DFT results

Within hybrid DFT (HSE06), NaAgPa2N4 (P-3m1, trigonal) (remark: without LO-TO splitting) is found to have a highest zone-center phonon frequency of 652 cm-1. Within DFT (r2SCAN), Zr13Re2 (I4/m, tetragonal) is found to have a ratio of the second-greatest to the greatest of the three principal plasma energies of 1, a share of sunlight that a flat surface absorbs of 39 %, a transmittance of daylight through a film 10 nm thick of 24 %, a plasmonic quality −ε1/ε2 at 633 nm of 0.05, a reflectance at 633 nm of 54 % and a contrast of the reflectance between polarisations at 633 nm of 2 points. Within DFT (r2SCAN), Be2B2O5 (Imm2, orthorhombic) is found to have a formation energy of -2.6 eV/atom. Within Boltzmann equation in r²SCAN+U, Cu2CdWO6 (Pbca, orthorhombic) (temperature: 300) is found to have a mean width of the phonons, as a share of their frequency, in r2SCAN+U at 300 K of 2.4 % and a share of the lattice thermal conductivity that is tunnelling between modes in r2SCAN+U at 300 K of 16 %. CaZn3O4 (Pmn21, orthorhombic) was studied in DFT (r2SCAN), where its shear modulus equals 31 GPa and its Young's modulus equals 86 GPa. Within DFT (r2SCAN), Ba3ScBi3 (C2/m, monoclinic) is found to have a density of 5.86 g/cm³, an energy above competing phases of 40 meV/atom and a cohesive energy of 3.50 eV/atom. NiSn(BO3)2 (R-3, rhombohedral) was studied in Boltzmann equation in r²SCAN+U (remark: without scattering by spins), where its ratio of the best direction's lattice thermal conductivity to the worst's at 300 K by the Boltzmann equation in r2SCAN+U equals 1.25, its lattice thermal conductivity in its worst direction at 300 K by the Boltzmann equation in r2SCAN+U equals 14.60 W/(m K) and its mean lattice thermal conductivity in r2SCAN+U at 300 K equals 17.1 W/(m K). Within r²SCANh, of the electrons alone, at long wavelengths, sodium auride (Fm-3m, cubic) is found to have a birefringence of 0.000 and a refractive index of 2.752. Within DFT (r2SCAN), MoGe (P213, cubic) is found to have a volume of 15 Å³/atom. Within r²SCAN+rVV10, stannite Cu2CdSiTe4 (I-42m, tetragonal) is found to have a lattice thermal conductivity along a at 300 K by the Boltzmann equation in r2SCAN of 5.40 W/(m K), a lattice thermal conductivity along b at 300 K by the Boltzmann equation in r2SCAN of 5.40 W/(m K), a lattice thermal conductivity along c at 300 K by the Boltzmann equation in r2SCAN of 4.26 W/(m K), a free path beyond which half of the heat is carried at 300 K by the Boltzmann equation in r2SCAN of 119.4 nm, a mean lattice thermal conductivity with one isotope of each element at 300 K by the Boltzmann equation in r2SCAN of 5.09 W/(m K) and a share of the heat-carrying phonons' scattering that is by four-phonon collisions at 300 K by the Boltzmann equation in r2SCAN of 17.9 %. Within DFT (r2SCAN), Mo5Si2As (I4/mcm, tetragonal) is found to have a bulk modulus of 240 GPa. Within r²SCAN+rVV10, Li3Zr2TiRh3Sn2Ge (P4/nmm, tetragonal) is found to have a density of 7.49 g/cm³, an energy above competing phases of 267 meV/atom, a cohesive energy of 4.71 eV/atom and a states at Fermi level of 0.28 per eV per atom.